DFT results

Crystal & Case & Functional & Remark & C_Q (e²qQ/h) of ¹⁷O [MHz] & Quadrupolar asymmetry \\
\hline
amorphous In-Ga-Zn oxide (In:Ga:Zn = 1:1:2) & O atom (bonded to 2 In, 1 Ga and 1 Zn at 1.88 to 2.22 Å), defect-free, quenched sample 7 & r2SCAN meta-GGA & such values missed their lab check; a learned potential made the glass & -2.05 & 0.56 \\